According to HSE06, tetragonal ZnMgC (P4/mmm) (4/4 superlattice) has a computed energy gap of 0.65 eV.
According to PBEsol, monoclinic Ca₄SrBaSeTe₅ (C2/m) (2/2 superlattice) has a hole conductivity effective mass (directional harmonic mean) of 0.334 m_0.
According to optB88-vdW, orthorhombic V₄CrZrC₂ (Amm2) (1/1 superlattice) has a computed energy gap of 0.00 eV.
At the EAM (force field) level, tetragonal AgZr₄ (I4/mmm) shows a mean atomic volume of 22.1 Å3/atom.
According to PET-OMat-S (machine-learned potential), tetragonal ordered TiFeIrAl₀.₅Ga₀.₅ (P4̄m2) (1/1 superlattice) has a formation enthalpy of -0.71 eV per atom.
According to HISS, orthorhombic CoScBC (Pmm2) (2/2 superlattice) has a mean atomic volume of 10.9 Å3/atom.
According to PBEsol, Hf2InC (R-3m) has a mean atomic volume of 17.2 Å3/atom.
At the PBEsol level, CaLaCu2Ge4 (Amm2) shows a D(E) averaged from about 0.4 eV below to about 0.4 eV above EF of 0.330 states/eV per atom.
According to r2SCAN, monoclinic CuFe₃Sb₄Te₄ (Pm) (remark: not the ground state) has an average distance from Sb to the nearest atom of 2.556 angstrom.
According to PBEsol, hexagonal BiCu₂Ba₂As (P6̄m2) (1/1 superlattice) has a mean atomic volume of 27.2 Å3/atom.
At the r²SCAN+D3(BJ) level, a freestanding sheet of BSe (boron monoselenide) (bilayer, 180° twist, Se on top of Se) shows a computed minimum vertical band gap of 3.366 eV.
According to OFR2, orthorhombic Pd₂V₅Nb₅ (Pmmm) (1/1 superlattice) has a power reflection coefficient at 589 nm of 63.00 %, a refractive index n (λ = 589 nm) of 2.977, an optical constant k at λ = 589 nm of 4.046, a refractive index n (λ = 193 nm) of 0.870 and an optical constant k at λ = 193 nm of 2.572.
At the LMBJ level, Li3AgH4Se4 (P2) shows a CBM effective mass of 0.58 m_0.
According to MACE-MPA-0 (machine-learned potential), TiNi2Al2 (R3m) has a mean atomic volume of 13.4 Å3/atom.
According to r²SCAN+rVV10, tetragonal Ti₂C (dititanium carbide) (I4₁/amd) has a D(E) averaged from about 0.4 eV below to about 0.4 eV above EF of 0.672 states/eV per atom.
At the TASK level, Ca6Mg2CN (P4/mmm) (1 + 1 superlattice) shows a D(E) averaged from about 0.4 eV below to about 0.4 eV above EF of 0.731 states/eV per atom.